crystal & symmetry & system & method & remark & result \\
\hline
xenotime-type NdO4P & - & - & r2SCAN & 4f moments left out & net magnetization 0.00 μB per atom \\
HfO2: monoclinic HfO2 with 1 Al added, and 1 Hf and 2 O removed, in charge state +1, structure 4dd8bb & - & - & our DFT code (PBEsol) & - & E − E_start -0.13 eV \\
C impurity in Al32Ga14B2N48 strained by −2% & - & - & HSE (32% exact exchange) & - & energy relative to the unstrained binaries 125 meV per cation \\
B4CrV & #71 & - & r2SCAN & - & computed band gap 0.00 eV \\
BrClCrF & #2 & - & r2SCAN+rVV10 & - & energy of exfoliation 12.0 meV Å⁻²; exfoliation energy without dispersion correction 2.0 meV Å⁻² \\
Au2Hf & #139 & - & r2SCAN & - & density ρ 17.27 g/cm³; energy relative to competing phases -45 meV/atom; E_coh 5.00 eV/atom; N(EF) 0.37 per eV per atom \\
CaSi3Th & #65 & (010) surface plane & r2SCAN+rVV10 & - & work function Φ 2.74 eV \\
AlBCdSe4 & #82 & neutral V_Cd defect, Cd-rich conditions & r2SCAN+rVV10 & - & formation energy E_f 3.28 eV \\
BaPdSi3 & #107 & (103) surface plane & PBE & - & surface formation energy 0.79 J/m2 \\
Bi4Cl7O4Tl & #20 & (010) surface plane & HSE06, with the vacuum from r2SCAN & - & ionization energy I from DFT-HSE06 8.23 eV; E_vac − EC (HSE06) 5.48 eV \\
OsSi3Sm & #107 & - & r2SCAN & - & density ρ 8.02 g/cm³; energy relative to competing phases 21 meV/atom; N(EF) 0.34 per eV per atom \\
Ba2Br6Sr & #71 & - & r2SCAN+U, at the ground state's structure & - & estimated depth of the Eu²⁺ 5d level below the conduction band minimum 1.18 eV \\
CaBiO2Cl & Cmcm & - & r2SCAN+rVV10 & - & V/N 18.2 Å³/atom \\
GaSe, doped with 10^16.65 cm⁻³ Zn, grown at 900 °C with anion share 0.8 & - & - & VASP (PBEsol with hybrid band edges) & an upper limit & log₁₀ of the free-hole density nh in cm⁻³ 0.0000 \\
NaLiCaI4 & P2/m & - & PBE & - & computed band gap 3.78 eV \\
Si: silicon with 1 N and 1 H added, and 3 Si removed, in charge state −2, structure 2d3ea0 & - & - & our DFT code (PBEsol) & - & E − E_start -0.59 eV \\